Computed values

compound; case; theory; remark; result
α-cristobalite SiO2(101) with 4.9 single silanols per nm²; "surface O atom (bonded to Si, and to Si of the adsorbate; 0.3 Å below the adsorbate-free surface's top heavy atom) beside the adsorbed product of the step O-H* + SiMe(OMe)3 → O-SiMe(OMe)2* + MeOH, coverage 0.61 per nm²"; r2SCAN ΔSCF on r2SCAN+rVV10 geometries; "its lab check passed, but had no case like this; the product may have lower forms"; "core-level O 1s binding energy (from the vacuum level of the adsorbate-free surface, calibrated to one measured line) 538.10 eV; core-level O 1s binding-energy shift (relative to the substrate's own line) 0.13 eV; initial-state part of the O 1s shift (relative to the substrate's own line) 0.14 eV; final-state (screening) part of the O 1s shift (relative to the substrate's own line) -0.01 eV"
fluorinated monoclinic HfO₂(001) surface with 7.6 bridging F atoms per nm²; "surface O atom (bonded to 2 Hf, and to Si of the adsorbate; 0.1 Å below the adsorbate-free surface's top heavy atom) beside reacted trisilylamine (split into H6NSi2 (on Hf) and SiH3 (on O)), coverage 0.95 per nm²"; HSE06 ΔSCF on r2SCAN+rVV10 geometries; "its lab check passed, but had no case like this; one of several forms of this termination; the surface is metastable, as it has a lower form; other products may be lower"; "core-level O 1s binding energy (from the vacuum level of the adsorbate-free surface, calibrated to one measured line) 537.58 eV; core-level O 1s binding-energy shift (relative to the substrate's own line) 1.10 eV"